At the GGA-PBE level, V2WNbO8 (Cmm2, No. 35) shows an electronic DOS in a window of about ±0.4 eV centered on the Fermi energy of 0.400 states/eV per atom, a spin polarization around the Fermi energy of 14.69 % and a highest spin moment of any atom of 1.472 μ_B.
According to GGA-PBE, AlTi2N3 (P63mc, No. 186) has an electronic DOS in a window of about ±0.4 eV centered on the Fermi energy of 0.416 states/eV per atom, a G_VRH of 78.02 GPa, a Hill-averaged Young's modulus of 206.0 GPa, a C11 of 306.2 GPa, a C12 of 143.4 GPa and a C13 of 133.2 GPa.
According to r²SCAN, Al8CuRuIr2 (Cmmm, No. 65) has an electronic DOS in a window of about ±0.4 eV centered on the Fermi energy of 0.390 states/eV per atom.
According to GGA-PBEsol, ZrTi3N4 (P4/mmm) has an electronic DOS in a window of about ±0.4 eV centered on the Fermi energy of 0.411 states/eV per atom.
At the r²SCAN level, PbSi5Ge6 (P3m1, No. 156) (remark: doubtful) shows an electronic DOS in a window of about ±0.4 eV centered on the Fermi energy of 0.093 states/eV per atom.
According to GGA-PBEsol, CoIr (R-3m, No. 166) (under biaxial strain of -2.4% in the (0001) plane, other dimensions fixed) has an electronic DOS in a window of about ±0.4 eV centered on the Fermi energy of 1.241 states/eV per atom, a highest spin moment of any atom of 1.312 μ_B, a strain-induced change in total energy of 38.62 meV atom⁻¹ and an average in-plane normal stress (+ tensile, − compressive) of -22.04 GPa.
According to rVV10, NiGe2 (nickel digermanide) (Cmce, No. 64) (ε_biax = +1% in the (001) plane) has an electronic DOS in a window of about ±0.4 eV centered on the Fermi energy of 0.380 states/eV per atom.
At the SCAN level, TaSiC2 (Pm, No. 6) (uniaxial strain ∥ [001]: -2.25%) shows an electronic DOS in a window of about ±0.4 eV centered on the Fermi energy of 0.316 states/eV per atom.